Simulation summary

Within r2SCAN+rVV10, tetragonal PoSnZr (space group P4/nmm, tetragonal) is found to have a volume of 25.5 Å³/atom. Within DFT-r2SCAN, orthorhombic AgAu2CaIn3Y2 (space group Amm2, orthorhombic) is found to have a bulk modulus B_0 of 77 GPa. Within DFT-r2SCAN, tetragonal Ga5LaRh (space group P4/mmm, tetragonal) is found to have an average net Bader charge per La atom of 1.26 e, an average net Bader charge per Rh atom of -1.04 e and an average net Bader charge per Ga atom of -0.04 e. rhombohedral Cl3HgSc (space group R-3, rhombohedral) was studied in DFT-HSE06, where its calculated direct band gap equals 1.95 eV, its calculated E_gap with SO coupling equals 1.48 eV and its calculated SOC-corrected minimum direct gap equals 1.96 eV. Within DFT-r2SCAN, HfNbMn2 (space group I4/mmm) is found to have a magnitude of the Nb quadrupole coupling constant of 19.8 MHz, a highest ν_NQR(Nb) of 3.29 MHz, a V_zz(Mn) of -1.33 ×10²¹ V/m², a η_Q(Mn) of 0.00, a magnitude of the Mn quadrupole coupling constant of 10.6 MHz and a highest ν_NQR(Mn) of 3.19 MHz. hexagonal AgAl3Zn3 (space group P6_3/m, hexagonal) was studied in DFT-r2SCAN, where its Ag 4d projected DOS at the Fermi level (states/eV per Ag atom) equals 0.077, its Zn 3d projected DOS at the Fermi level (states/eV per Zn atom) equals 0.013 and its Al 3p projected DOS at the Fermi level (states/eV per Al atom) equals 0.32. cubic GeO6Sr2Zr (space group Fm-3m, cubic) was studied in DFT-r2SCAN, where its number of 2p electrons per oxygen atom in filled states equals 5.1 and its mean energy of the filled oxygen 2p states measured from the valence band edge equals -2.16 eV. orthorhombic Br5ClCs2V (space group Fmm2, orthorhombic) was studied in r2SCAN+U+rVV10, where its magnetization M equals 0.11 μB per atom. tetragonal Au4Mg3Zr (space group P4/mmm, tetragonal) was studied in DFT-r2SCAN, where its mean atoms-in-molecules (AIM) basin volume for Mg equals 5.7 Å³, its mean atoms-in-molecules (AIM) basin volume for Zr equals 14.6 Å³ and its mean atoms-in-molecules (AIM) basin volume for Au equals 28.2 Å³. hexagonal Al3MgY5 (space group P6_3/mcm, hexagonal) was studied in DFT-r2SCAN, where its bare conduction-electron plasma energy E_p equals 2.13 eV, its lowest bare plasma energy over all polarisations equals 1.81 eV, its lowest plasmon frequency equals 12.94 eV, its −ε′/ε″ (633 nm) equals 0.11, its solar-weighted absorptance of an optically thick sample equals 45 % and its visible light transmission (VLT) through a 10 nm film equals 34 %. trigonal CHgNbZr (space group P-3m1, trigonal) was studied in DFT-r2SCAN, where its calculated energy gap equals 0.00 eV. Within DFT-HSE06, trigonal Gd6S14Si2Zn (space group P3, trigonal) is found to have a calculated energy gap of 2.94 eV. Within r2SCAN+U, monoclinic F10NaV3 (space group C2/c, monoclinic) is found to have a calculated energy gap of 1.35 eV. tetragonal Ba2GeIn4Zn3 (space group P-4m2, tetragonal) was studied in DFT-r2SCAN, where its average net Bader charge per Ba atom equals 1.24 e, its average net Bader charge per Zn atom equals -0.32 e, its average net Bader charge per In atom equals -0.21 e and its average net Bader charge per Ge atom equals -0.67 e. Within DFT-r2SCAN, monoclinic AgAl (space group P2_1/m, monoclinic) is found to have an Ag–Al nearest-neighbor distance of 2.66 Å. Within r2SCAN+rVV10, orthorhombic ITe2 (space group Pnma, orthorhombic) is found to have an electron effective mass for density of states calculations of 0.36 m0, a N_C (300 K) of 5.4e+18 cm⁻³, an energy difference between the first and second conduction bands of 0.03 eV, an effective mass (holes) of 0.53 m0, a valence-band density-of-states effective mass of 0.89 m0 and an effective DOS N_v (T = 300 K) of 2.1e+19 cm⁻³.